Compound	Symmetry	Method	Spin moment of Gd [μB]
GdAgGe	P-62m	PBE	6.98